DFT results

When Zn replacing Na (Zn_Na) in BeNaAs (P63/mmc) (1 out of 8) is calculated with r2SCAN, the cell parameter a is 3.805 Å, the unit cell dimension c is 8.788 Å, the average of the 12 shortest interatomic distances from the doping site is 3.066 Å and the relative change in mean atomic volume is -1.606 %. When a (10-11)-oriented AlB2-type ZrB2 surface (d_slab = 6.5 Å) is calculated with r2SCAN+SOC, the DOS within ~0.2 eV of EF is 0.300 states/eV per atom. We ran rev-vdW-DF2 on Se3S5 (P1) and found that its mass per unit volume is 3.216 g/cm³, its ⟨dNN⟩ is 2.118 Å, its cell parameter a is 5.453 Å, its cell parameter along the b axis is 6.270 Å, its unit cell dimension c is 6.273 Å and its average nearest-neighbor distance around Se (CN = 2) is 2.268 Å. We ran r2SCAN+SOC on Y2La16Mg9 (Cm) (widely separated impurity pair) (remark: doubtful: it includes the strain energy of another functional's geometry) and found that its pair interaction energy E_int (negative values indicate attraction) is -0.025 eV. When BiInSe2 (R3m) is calculated with PBEsol, the ΔEf is -0.3 eV atom⁻¹. When In substituting for Si in Co2HfSi2 (I4/mmm) (1 in 10) is calculated with mBEEF, the DOS within ~0.4 eV of EF is 0.469 states/eV per atom. We ran PBEsol on a neutral Zn antisite on the Se site (Zn_Se) (next to 1 Cd and 3 Mg) in Zn2CdMg2Se5 (P1) (30-atom host supercell) (remark: doubtful: the moment doesn't fit the electron count, so bands are partly filled on this k-mesh) and found that its computed width of the largest electronic gap close to EF is 0.624 eV and its computed ε(lowest unoccupied) − ε(highest occupied) is 0.000 eV. When Al4CoFe3Mn4 (I4mm) is calculated with PBEsol, the volume per atom is 11 Å3/atom. We ran r2SCAN on a (11-20)-oriented PbMgS2 surface (R-3m) (d_slab = 5.8 Å) and found that its surface formation energy is 0.7 J m-2. We ran sX-LDA on a freestanding sheet of ZnPbTe2 (R3m) (2-layer) and found that its computed band gap is 1.2 eV. We ran AM05 on Cu2SrO3 (Cmmm) and found that its DOS within ~0.4 eV of EF is 0.314 states/eV per atom. When Al4CO4 (Cmc21) is calculated with optB88-vdW, the computed width of the largest electronic gap close to EF is 3.856 eV and the computed ε(lowest unoccupied) − ε(highest occupied) is 3.856 eV. We ran PBEsol on In replacing Pd (In_Pd) (site 2 of 3) in Pd4Zr3 (R-3) (1 out of 16) and found that its DOS within ~0.4 eV of EF is 0.842 states/eV per atom. We ran LDA on CuCo2Ti2 (P4/mbm) and found that its ΔEf is -0.3 eV atom⁻¹. When Pd3Ni7 (P-6m2) is calculated with WC, the DOS within ~0.4 eV of EF is 1.625 states/eV per atom, the spin polarization near the Fermi level is -61.82 % and the maximum site-projected spin moment is 0.773 Bohr magnetons. When the (110) surface of Ti7Nb3 (C2/m) (13.0 Å film) is calculated with BEEF-vdW (remark: doubtful: it includes the strain energy of another functional's geometry), the surface formation energy is 2.0 J m-2.